DFT results

When an InLaPo₂(010) slab (space group Amm2) (film thickness 8.9 Å) is calculated with DFT (r2SCAN), the calculated Eg^dir is 1.030 eV.
When a Sn₂AuSb(112̄0) slab (space group R3m) (film thickness 4.1 Å) is calculated with r2SCAN+rVV10 (remark: doubtful: it includes the strain energy of another functional's geometry), the surface formation energy is 0.55 J/m^2.
When the (010) surface of Ti4Mo (space group P21/m) (4.4 Å film) is calculated with DFT (PBEsol), the surface formation energy is 1.96 J/m^2.
We ran hybrid DFT (HSE06) on a neutral native P interstitial in Ca₂GeP₂ (space group Cmc2₁) (simulation box of 30 atoms) and found that its calculated largest spacing between adjacent energy levels near the Fermi level is 0.691 eV and its calculated HOMO-LUMO energy gap ΔEHL is 0.000 eV.